First-principles data

formula; system; method; remark; d(Cl–Si) at the transition state for the bond being cleaved [Å]; magnitude of the TS imaginary frequency with the slab atoms held fixed [cm^-1]; Q_ads^TS (Bader, net) [e]; E_ZPE(TS) − E_ZPE(IS) [eV]
the reaction SiH2Cl2* → SiH2Cl* + Cl* on Si-terminated IrSi(011) (axes b < a < c) precovered with 8.9 Cl per nm²; 1.57 nm² cell; rev-vdW-DF2; the layer rearranges into a higher form than its reference, and a lower one may exist; 2.26; 36; -0.01; -0.03